Computed values

At the r2SCAN+rVV10 level, tetrakis(ethylmethylamido)hafnium adsorbed on a full inhibitor layer of acetylacetone (enol) (bound by Hacac → C5H7O2* + ½ H2; 2.5 per nm²) on bare Ru(0001) slab (simulation cell cross-section 1.57 nm²) shows a nearest molecule-to-inhibitor H-H distance of 2.08 Å, a precursor Hf height relative to the top of the undisturbed layer (highest heavy atom) of 0.6 Å and a total Bader charge of the adsorbed molecule of 0.02 e. According to harmonic transition-state theory on optB88-vdW//rev-vdW-DF2, MoOBr* dissociation to MoO* + Br* at the (321) surface of molybdenum (remark: the same calculation in rev-vdW-DF2 missed its lab check on barriers) has a log10 k_fwd (s⁻¹) at 200 °C of 12.0, a log10 k_fwd (s⁻¹) at 300 °C of 12.1, a log10 k_fwd (s⁻¹) at 400 °C of 12.1 and a base-10 logarithm of the per-site reverse rate constant in s⁻¹ at 300 °C and unit coverages of 8.9. At the HSE06 on r2SCAN geometries level, an O atom (neighbours Ga at 1.85 Å (which has 4 O), In at 2.15 Å (6 O), In at 2.37 Å (4 O), In at 2.44 Å (4 O); 3.06 Å from the defect) at an O vacancy (charge 0; the missing O was bonded to 2 In and 1 Zn; nearest metals In at 1.7 Å, In at 2.0 Å, Zn at 2.6 Å, Ga at 3.4 Å and Ga at 3.7 Å) in amorphous InGaZnO4 (remark: such values missed their lab check; a learned potential made the glass) shows a ¹⁷O QCC (C_Q) of 3.88 MHz and an EFG asymmetry parameter η of 0.71. According to PBE0-D3(BJ), the gas-phase reaction Te(OtBu)2 → Te(OH)(OtBu) + Me2C=CH2 (remark: not checked against measurements) has a molar enthalpy of reaction, Δ_rH_m, at 298 K of 73.4 kJ mol⁻¹ and an entropy of reaction, ΔS_rxn (T = 298 K, P = 1 bar) of 196 J/(mol K). At the rev-vdW-DF2//r2SCAN+rVV10 level, RuCp2 adsorbed on AlN(0001), with NH2 on three in four of the top Al atoms and NH3 on the rest (adsorbed without dissociation, 1.00/nm²) (remark: not checked against measurements; the slab has an unscreened polarization field) shows an adsorption energy (negative if bound) of -0.42 eV. According to optB88-vdW//rev-vdW-DF2, the reaction SiHCl3* → SiCl3* + H* on Si-terminated C54-TiSi2(111) (remark: not checked against measurements; an adsorbed state has a lower form, perhaps behind a barrier; a pose with a barely broken bond is lower) has an energy change of the surface reaction, each species adsorbed on its own of -0.62 eV. At the scalar-relativistic ωB97M-V level, the isolated neutral Na–Bi diatomic system (head-on approach along the lowest potential curve found, at the stated c.m. energy) (remark: not checked against measurements; lacks spin-orbit coupling, which matters here) shows a turning-point distance for a collision energy of 1 eV of 2.157 Å, a turning-point distance for a collision energy of 3 eV of 1.972 Å, a turning-point distance for a collision energy of 10 eV of 1.644 Å, a turning-point distance for a collision energy of 30 eV of 1.338 Å and a turning-point distance for a collision energy of 100 eV of 1.046 Å. At the r2SCAN+rVV10 level, one H2 molecule in sp²-bonded amorphous phase of BN (passing through a ring of 7 B and 7 N at one periodic cell's bottleneck, centred 1.66 Å from the nearest atom of the undisturbed structure, closest contact 1.98 Å between H of the gas and N of the glass) (remark: the glass is a bond-switching model; bonds of the glass change; for the intact gas, which may also react with the glass) shows a length of the jump through the saddle point of 5.2 Å, a max net atomic shift over the hop (glass atoms only) of 0.1 Å, a barrier height of that single hop above the higher of its two minima, at coarser numerical settings of 0.76 eV and a diffusion barrier of that individual hop from its more stable site, with coarser settings of 1.47 eV. According to PBE0-D3(BJ)//ωB97X-D3(BJ), the gas-phase dissociative electron attachment e⁻ + GaMeBr2 → GaMeBr + Br⁻ (remark: not checked against measurements) has a 0 K thermochemical limit for the reaction of 0.48 eV. At the PBE0-D3(BJ)//ωB97X-D3(BJ) level, the gas-phase dissociation TaCl4(dmae) → TaCl3(dmae) + Cl (dmae: 2-dimethylaminoethoxo) (remark: not checked against measurements) shows a bond dissociation energy at 0 K of 3.92 eV. At the LAK on r2SCAN geometries level, an In atom (bonded to 6 O; 3.88 Å from the defect) at an O vacancy holding two H (charge 0; as two H on metals; the missing O was bonded to 2 In, 1 Ga and 1 Zn; nearest metals Ga at 2.0 Å, In at 2.4 Å, Zn at 2.4 Å, In at 2.5 Å and In at 3.2 Å) in In-Ga-Zn oxide (amorphous, 4:1:1 metal atomic ratio) (remark: such values missed their lab check, which had only other elements; a learned potential made the glass) shows a ¹¹⁵In quadrupolar coupling constant C_Q of 134 MHz. According to r2SCAN molecular dynamics, the Si PKA in Si3N4 (one simulation in a β-Si3N4-type supercell of 182 atoms at 0 K, atom bound to 4 N atoms given 35.7 eV of kinetic energy in the [0.23 0.03 -0.26 1] direction, 60° off the direction of a bonded atom, along a line passing 1.2 Å from the N atom 3.4 Å further on) has a recoil atom kinetic energy after 38.14 fs of 1.26 eV, a recoil atom kinetic energy after 55.08 fs of 0.29 eV, a recoil atom kinetic energy after 83.48 fs of 0.49 eV, a recoil atom kinetic energy after 124.28 fs of 0.70 eV, a recoil atom kinetic energy after 186.68 fs of 1.38 eV and a recoil atom kinetic energy after 275.79 fs of 0.01 eV. According to r2SCAN on r2SCAN+rVV10 geometries, an N atom (in C2H8NSi; bonded to 2 C and Si, and to Si of the surface) of reacted SiH3(NMe2) (split into C2H8NSi (on Co and Si) and H (on Co and Si)) on CoSi2(111) (bare, Si-Co-Si termination) (0.91 nm⁻² coverage) (remark: other products may be lower) has a ground-state Bader charge of N of -1.63 e, a Bader charge on N in the core-hole state, including the charge of the hole of -1.40 e and a ΔN_Bader of the adsorbate (core-hole state minus ground state, overestimates charge transfer) of 0.53. At the RPBE//r2SCAN+rVV10 level, the etch step (*O)SiF3 + PF3(g) → *OPF2 + SiF4(g) (PF3 breaking the last Si-O back bond; once the site has reacted with 2 HF) on OH-terminated SiO2(101) (α-cristobalite, single silanols, 4.9 OH nm⁻²) (supercell cross-section 1.63 nm²) (remark: not checked against measurements) shows a reaction energy ΔE_r (free reactants → free products) of 0.03 eV. According to LDA, perovskite CaTiO3 with 5 Sn for Ti in 8 formula units (one quasi-random cell, stress-free, space group P1, pseudocubic axes a ≤ b ≤ c, single domain at 0 K and fixed strain) (remark: not checked against measurements; seems to include a switch that may be irreversible; the cell is polar, so this may be a frozen ferroelectric's response; r2SCAN+rVV10 overestimates undoped CaTiO3's permittivity) has a large-signal permittivity along a over ±1 MV/cm of 80.5, a dielectric polarisation induced along a by a 1 MV cm⁻¹ field in the lower-permittivity sense of 3.24 μC/cm2, an energy storage density at 1 MV/cm along the a axis, in the stiffer sense of 1.53 J/cm³, an electric-field-induced polarisation at 1 MV/cm along the softer of the ±a directions of 10.84 μC/cm2 and a stored energy density at 1 MV/cm along a (softer field polarity) of 4.75 J/cm³. According to HSE06, a Si vacancy neighboring interstitial F (v_Si–F_i) in diamond cubic Si (charge -1, spin 1, about C3v symmetry, nucleus: Si with 4 Si at 2.35 to 2.36 Å, 3.89 Å from the atom with the most spin, mean of 3 alike) has a net spin within the atom's Voronoi cell of 0.027 electrons, an integrated s spin density inside the atomic PAW sphere of 0.003 electrons, a PAW-sphere p spin population of the atom of 0.008 electrons and a d contribution to the site's PAW-sphere spin magnetisation of 0.001 electrons. According to PBEsol, tetragonal (P42/nmc) HfO2 (stress-free) has a shortest pseudocubic lattice parameter of 5.045 Å, a b_pc (a_pc ≤ b_pc ≤ c_pc) of 5.045 Å and a longest pseudocubic lattice parameter of 5.168 Å. At the B2GP-PLYP-D3(BJ)//ωB97X-D3(BJ) level, the gas-phase ion-pair formation e⁻ + SiEt(NMe2) → Si(NMe2)⁺ + C2H5⁻ + e⁻ (remark: not checked against measurements) shows a 0 K thermochemical limit for the reaction of 9.48 eV. According to r2SCAN+rVV10, monoclinic P21/c Hf0.5Zr0.5O2 with 6.25% cation-site Mg doping and 3.12% of O sites vacant for charge compensation (epitaxially strained to the (111) plane of the polar phase at +2% biaxial strain, in its own lowest-energy orientation, single Hf15Zr15Mg2O62 SQS) has an effective coordination number around Mg of 5.7, an average bond distance of Mg to its bonded neighbors of 2.107 Å, an effective coordination number around Hf of 6.6, an average bond distance of Hf to its bonded neighbors of 2.117 Å, an effective coordination number around Zr of 6.6 and an average bond distance of Zr to its bonded neighbors of 2.136 Å. At the optB88-vdW//rev-vdW-DF2 level, Ta(HCl)(NH)Cl4 on N-terminated ε-TaN(10-11) (remark: the same calculation in rev-vdW-DF2 missed its lab check) shows a formation energy taking Ta(s), HCl(g), NH3(g) and H2(g) as the reference states of -7.55 eV. According to rev-vdW-DF2, an ordered monolayer of the phosphonic acid C11H25O4P (R-PO(OH)2 → RPO3H* + H*, R = 11-hydroxyundecyl, H* on a surface anion) on pristine anatase TiO2(101) (1-molecule cell, 2.58 molecules/nm²) (remark: this kind of calculation missed its lab check) has a monolayer thickness d between the uppermost atoms of the uncoated substrate and of the molecules, neglecting H of 8.9 Å. According to transition-state theory on rev-vdW-DF2//r2SCAN+rVV10 (no better than guessing on published processes), the initial uptake of Mo(C6H6)2 after the inhibitor aniline (100 Pa; a full layer wherever it stays) on bare TiN(100) versus amorphous SiO2 with 4.1 OH per nm² (precursor at 10 Pa) (remark: this method missed its lab check on sticking probabilities; first steps on ideal surfaces, not a film's selectivity; one patch of a glass that a learned potential made; the limits are for a further step that takes 1 s or no time; the slab has a lower form; this approach missed its lab check on selectivity; uptake on SiO2 may be too low; uptake on TiN(100) is rough) has a lower limit of log10 of the uptake rate on TiN(100) over that on SiO2 at 150 °C of -44.8, a lower limit of log10 of the uptake rate on TiN(100) over that on SiO2 at 250 °C of -36.2, a lower limit of log10 of the uptake rate on TiN(100) over that on SiO2 at 350 °C of -30.3, an upper end of the estimated range of log10 of the TiN(100)-to-SiO2 uptake rate ratio at 150 °C of -41.4, an upper end of the estimated range of log10 of the TiN(100)-to-SiO2 uptake rate ratio at 250 °C of -30.8 and an upper end of the estimated range of log10 of the TiN(100)-to-SiO2 uptake rate ratio at 350 °C of -23.6. At the transition-state theory with Eckart tunneling on r2SCAN-D4//ωB97X-D3(BJ) level, NH3 oxidative addition at Rh(Me-amd)(CO)2 forming RhH(Me-amd)(NH2)(CO)2 in the gas phase (Me-amd: N,N'-dimethylacetamidinate) (remark: the same calculation in ωB97M-V missed its lab check on rates; may be far slower at low pressure) shows a decadic logarithm of the reaction rate constant in cm³ per molecule per second at 100 °C in the high-pressure limit of -34.8, a decadic logarithm of the reaction rate constant in cm³ per molecule per second at 200 °C in the high-pressure limit of -30.4, a decadic logarithm of the reaction rate constant in cm³ per molecule per second at 300 °C in the high-pressure limit of -27.4 and a decadic logarithm of the reaction rate constant in cm³ per molecule per second at 400 °C in the high-pressure limit of -25.3. At the r2SCAN level, interstitial N (N_i) in Cu [Fm-3m] (lowest-energy site, N coordinated by 6 Cu) shows a lowest of the three local vibrational mode energies of N (host atoms fixed) of 64 meV, a N LVM energy (middle of 3 modes, fixed host) of 64 meV and a highest vibrational mode energy ħω of N (host atoms fixed) of 64 meV. At the HSE06 ΔSCF on r2SCAN geometries level, Ga-site Sn neighboring a missing N atom (SnGa–VN) in alpha-GaN (charge +2, atom: N with 3 Ga at 1.96 to 1.97 Å and 1 Sn at 2.10 Å, 2.1 Å from the defect) (remark: such values missed their lab check) shows a change in nitrogen 1s binding energy from its perfect-crystal value of 0.83 eV. At the ωB97M(2)//PBE0-D3(BJ) level, the gas-phase reaction Ta(NtBu)(NMe2)3 + H2O → Ta(NtBu)(NMe2)2(OH) + HNMe2 (remark: not checked against measurements; the reactants first form a complex; the barrier from the reactants' complex may be much higher) shows an enthalpy of activation at 298 K (one step, relative to separated reactants) of -10.1 kJ mol⁻¹. According to ωB97X-D3(BJ), gaseous SeMe(CF3)⁻ (doublet, in loosely held pieces, anion of: methyl(trifluoromethyl)selenium) has a Hirshfeld charge on Se of -0.57 e and a Hirshfeld ρ_s(Se) of 0.00. At the r2SCAN+rVV10 level, a wurtzite-type Al0.75Sc0.25N(0001) capacitor with N-terminated TaN(111) electrodes at zero bias (ordered-alloy slab of 8 cation planes, minority cations forming zigzag chains, NaCl-structure TaN strained to fit the slab, abrupt single-domain approximation, interface where the polarization points out of the slab) (remark: not checked against measurements; an electrode reconstructed) shows a number of contacts from film Al to electrode Ta, normalized by interface area of 8.4 per nm², a closest Al(film)···Ta(electrode) contact of 3.38 Å, a ⟨d⟩ of Al(film)–Ta(electrode) contacts of 3.41 Å, a number of contacts from film Sc to electrode Ta, normalized by interface area of 8.4 per nm², a closest Sc(film)···Ta(electrode) contact of 3.48 Å and a ⟨d⟩ of Sc(film)–Ta(electrode) contacts of 3.60 Å. At the binary-encounter-Bethe (BEB) theory on Hartree-Fock orbitals with an ωB97M-V threshold level, gaseous FSO3H (name: fluorosulfonic acid) (remark: not checked against measurements) shows an electron-impact TICS at 200 eV of 6.29 Å², an electron-impact TICS at 500 eV of 4.10 Å² and an electron-impact TICS at 1000 eV of 2.59 Å². At the harmonic transition-state theory on RPBE//rev-vdW-DF2 level, SiHCH2CHCH2(ads) → SiCH2CHCH2(ads) + H(ads) on NiSi(111) with mixed Ni/Si termination (remark: a pose that displaces a surface atom is lower; the saddle is mainly another motion than the bond's breaking) shows a base-10 logarithm of the per-site reverse rate constant in s⁻¹ at 300 °C and unit coverages of 4.0. According to PBEsol on r2SCAN+rVV10 geometries, a free-standing (10-10)-cut membrane of corundum-structured Al2O3 (R-3c) comprising 12 cationic layers (3 O replaced with 3 NH per face per 62 Å² surface unit cell, indices based on a 4.8 × 4.8 × 13.0 Å unit cell) (remark: not checked against measurements) has a surface energy (mean of both faces, relative to the crystal and free NH3 and H2O at 0 K) of 2.67 J m⁻², an energy relative to the bulk α (corundum, R-3c) phase and free NH3 and H2O at 0 K of 426.9 meV per cation and a reaction energy relative to the bare film per O replaced by NH, with NH3 consumed and H2O released (negative if favorable) of 0.475 eV. According to HSE06 on r2SCAN geometries, an O vacancy holding one H (charge 0; as H on metal; the missing O was bonded to 2 Ga and 1 Zn; nearest metals Ga at 1.6 Å, Ga at 1.8 Å, Zn at 2.1 Å, Ga at 3.2 Å and Ga at 3.3 Å) in amorphous oxide of Ga and Zn in the atomic ratio 2:1 (remark: not checked against measurements; a learned potential made the glass; this form is never the stable one in HSE06) has a standard deviation of the complete electron paramagnetic resonance line shape from hyperfine coupling to indium, gallium and hydrogen nuclei of 53.4 mT, a standard deviation of the complete electron paramagnetic resonance line shape from hyperfine coupling to all indium, gallium and hydrogen nuclei but the single largest contributor of 32.3 mT and a spin delocalization (participation ratio, fraction of the ~170-atom cell) of 0.043.